Computed values

- zinc-blende AlAs (space group F-43m): DD-r2SCANH computed energy gap 2.4 eV [observed: band gap 2.15 eV (zincblende, 300 K, indirect)]
- Fe2Co2PtNi (space group P4/mmm): HSEsol (remark: without LO-TO splitting) highest-frequency Γ mode without LO–TO splitting 300 1/cm
- TaCa2RbO5 (space group Immm): r2SCAN meta-GGA (remark: doubtful) hole effective mass (harmonic mean over directions) 2.129 m0
- GaOsCl6 (space group R-3m): r2SCAN meta-GGA (remark: not the ground state) highest Γ-point phonon frequency of the simulation cell 341.1 1/cm, largest single-site spin moment (m_max) 0.695 μ_B
- Al4Sr6AsP7 (space group P1): HSE06 hybrid DFT (remark: doubtful: it includes the strain energy of another functional's geometry) mixing energy relative to Sr3Al2P4 and Sr3Al2As4 in the C2/c structure -3.050 meV/atom
- AlGa3In4Sb8 (space group P-4m2): DFT-LDA (remark: doubtful: it includes the strain energy of another functional's geometry) heat of formation -0.1 eV atom⁻¹
- Ga2MgSiO6 (space group I4/m): DFT (PBEsol) computed direct gap Eg,dir 0.555 eV
- PbSnMg2S2Se2 (space group Cm), uniaxial [001] strain of -1%: PBE0-1/3 computed direct gap Eg,dir 2.974 eV